First-principles data

1. Pb<sub>2</sub>ZnO<sub>2</sub>Cl<sub>2</sub> (C2/m): rev-vdW-DF2 mean electron mass 0.47 m_e
2. Sc2Se2Te (Immm), +1% biaxial strain in the (001) plane, other dimensions held: HSE06 hybrid DFT theoretical smallest direct gap 2.121 eV, hole mass (harmonic mean over directions) 0.258 m_e, energy relative to the unstrained cell 2.303 meV/atom, mean in-plane stress, positive in tension 1.339 GPa
3. Ba2Cu2Cd2S5 (C2/m): PBEsol+D3(BJ) mean electron mass 0.45 m_e
4. SbSO (I4/mmm): rSCAN (remark: doubtful: it includes the strain energy of another functional's geometry) energy of formation -0.77 eV/atom